DFT results

lead cadmium tin selenide Pb6CdSnSe8 (P2/m); PET-OMAD-S (machine-learned potential); formation energy -0.51 eV per atom
Mn6O (P-31m); SCAN (remark: doubtful: it includes the strain energy of another functional's geometry); formation energy 0.10 eV per atom
intermetallic LuPdSn2 (P4/nmm); r²SCAN; formation energy -0.64 eV per atom
PbHg2Se2Te (Immm); r²SCAN; formation energy -0.24 eV per atom
Bi2S2Te (I4/mmm); RPA@r2SCAN; formation energy -0.22 eV per atom
zirconium niobium aluminum carbide Zr3NbAl2C2 (P-3m1), P-3m1 site ordering, fraction of unlike pairs = 0%; MS0 (remark: doubtful: it includes the strain energy of another functional's geometry); formation energy -0.66 eV per atom
intermetallic ZrRhPdCo (Pmmm); GGA-PBEsol; formation energy -0.53 eV per atom
C4H4I2ZnN2 (C2/c); HSE06+D3(BJ) (remark: doubtful: it includes the strain energy of another functional's geometry); formation energy -0.17 eV per atom
InGa3Al2N6 (R3); r2SCAN+D3(BJ) (remark: doubtful: it includes the strain energy of another functional's geometry); formation energy -0.88 eV per atom
platinum lead germanide Pt2PbGe2 (P63/mmc); HSE; formation energy -0.42 eV per atom
bismuth telluride Bi4Te3 (R-3m); rev-vdW-DF2; formation energy -0.16 eV per atom
lithium iridium lead oxide LiIrPb2O6 (R3); MS2 (remark: doubtful: it includes the strain energy of another functional's geometry); formation energy -1.15 eV per atom
aluminum bismuth selenide AlBiSe (Cmc21); rSCAN (remark: doubtful: it includes the strain energy of another functional's geometry); formation energy -0.49 eV per atom
intermetallic InRuGa (Cmcm); PET-OMat-S (machine-learned potential); formation energy -0.04 eV per atom
Mn2ClI5 (Amm2); r2SCAN+rVV10; formation energy -0.91 eV per atom
half-Heusler TiPdGe; LDA (remark: doubtful: it includes the strain energy of another functional's geometry); formation energy -0.68 eV per atom
hafnium aluminum oxide Hf2AlO (P63/mmc); GAM; formation energy -1.03 eV per atom
Na2AgAuTe2 (Ama2); r2SCAN+SOC (remark: doubtful: it includes the strain energy of another functional's geometry); formation energy -0.60 eV per atom
ruthenium molybdenum chromium nitride Ru2MoCrN4 (P-6m2); SevenNet-l3i5 (machine-learned potential); formation energy 0.02 eV per atom
lithium sulfide LiS8 (Cm); HSE (remark: doubtful: it includes the strain energy of another functional's geometry); formation energy 0.02 eV per atom
Cd2Hg4Se3Te3 (P3m1); GGA-PBEsol; formation energy -0.26 eV per atom
lutetium scandium gallium nitride Lu2Sc3Ga2N7 (I4mm); HSE (remark: doubtful: it includes the strain energy of another functional's geometry); formation energy -1.40 eV per atom
intermetallic Sc8VCu2 (C2/m); MACE-MPA-0 (machine-learned potential); formation energy -0.04 eV per atom
Sr2Pt (R-3m); GGA-PBEsol; formation energy -0.55 eV per atom